Simulation summary

compound & space group & case & functional & phonon-limited resistivity at 300 K [μΩ cm] & observed \\
\hline
tetragonal O4 Sc4 Zr1 & I4/m & - & r2SCAN & 53.9 & - \\
rock salt TiC & - & +0.75% strain applied along the [001] axis & PBEsol & 12.7 & unstrained TiC (Fm-3m): resistivity = 61 μΩ cm \\